| compound | symmetry | system | functional | remark | isotropic ³¹P hyperfine coupling a [MHz] | axial ³¹P hyperfine coupling b (A∥ = a + 2b) [MHz] |
|---|---|---|---|---|---|---|
| zinc-blende InP | F-43m | O on P's site next to interstitial H, charge +1, spin 1/2, about C3v symmetry, nucleus: P with 4 In at 2.55 to 2.59 Å, 4.11 Å from the atom with the most spin, mean of 6 alike | DD-PBE0 on HSE06 geometries | this charge is never the stable one; the isotropic part lacks core polarization | 3.03 | 3.25 |
| zinc-blende GaP | F-43m | gallium vacancy defect next to tellurium replacing phosphorus, charge +1, spin 3/2, about C3v symmetry, nucleus: P with 3 Ga at 2.35 to 2.37 Å, with the most spin, mean of 3 alike | HSE06 hybrid DFT | the ground state is unsure; the isotropic part lacks core polarization | 108 | 72.1 |